Calculated properties

Within HISS, an O vacancy with added N near the interface of amorphous Al2O3 on bixbyite In2O3(001) (7.3 Å into the bixbyite In2O3 from interface 1) (remark: one site in one model; shallow levels aren't counted; the defect moves or rebonds away from this site; a more oxidized form may be more stable) is found to have a most stable charge state for E<sub>F</sub> at the bixbyite In<sub>2</sub>O<sub>3</sub> VBM of 5 e.